IrHo [#221]; r2SCANh (remark: 4f moments left out); spin magnetic moment of Ir: 0.33 Bohr magnetons
ZrIr [Pm-3m]; PBE0; spin magnetic moment of Ir: 0.41 Bohr magnetons
IrCaO₃ [#63]; LAK; spin magnetic moment of Ir: 0.47 Bohr magnetons
B2 IrY; RPBE; spin magnetic moment of Ir: 0.00 Bohr magnetons